We ran DFT (r2SCAN) on a rhenium substitutional on gallium (Re$_\text{Ga}$) in wurtzite GaN (charge 0, atom: Ga with 4 N at 1.95 to 1.99 Å, 5.0 Å from the defect) and found that its Bader charge of Ga (ground state) is 1.61 e and its change in the Bader charge of Ga (from the perfect crystal) is 0.00 e. When a lead substitutional on gallium (Pb$_\text{Ga}$) in β-Ga$_{2}$O$_{3}$ (charge -1, on the Ga site with 6 O at 1.94 to 2.07 Å) is calculated with DFT (r2SCAN), the Bader charge of Ga (one atom 3.3 Å from the defect's centre, the lower in value of 2 sorts there) is 1.90 e, the Bader charge of Ga (mean over 2 atoms 3.3 Å from the defect's centre, the higher in value of 2 sorts there) is 2.00 e and the Bader charge of Ga (one atom 3.4 Å from the defect's centre) is 1.91 e.